First-principles data

* germanium monohydride (GeH) (space group No. 164), 2D sheet, 1 layer: LDA EA 3.74 eV
* wurtzite HgTe (space group P63mc), (10-10) surface, 16.0 Å film: r2SCAN EA 4.57 eV; vs experiment: HgTe (F-43m): electron affinity 5.5 eV